{"formula": "Al1 Zn1 (110)", "sg": "P4/mmm, No. 123", "case": "d_slab = 7.9 Å", "xc": "SevenNet-l3i5 (machine-learned potential)", "E_surf [J/m²]": 0.70}
{"formula": "tantalum heminitride (11-20)", "sg": "P-31m, No. 162", "case": "d_slab = 5.3 Å", "xc": "PBEsol", "E_surf [J/m²]": 3.44}
{"formula": "Al4 Ni1 Pt2 (10-10)", "sg": "R-3m, No. 166", "case": "d_slab = 3.6 Å", "xc": "LDA", "remark": "doubtful: it includes the strain energy of another functional's geometry", "E_surf [J/m²]": 2.12}
{"formula": "Br1 H1 K2 S1 (010)", "sg": "P21/m, No. 11", "case": "d_slab = 14.4 Å", "xc": "MACE-MPA-0 (machine-learned potential)", "E_surf [J/m²]": 0.25}